{"compound": "hexagonal AuPt", "space_group": "P-6m2", "method": "HSE06 hybrid DFT", "D(E) averaged from about 0.2 eV below to about 0.2 eV above E_F [states/eV per atom]": 0.631, "mean carrier speed at the Fermi energy [10⁵ m/s]": 5.152}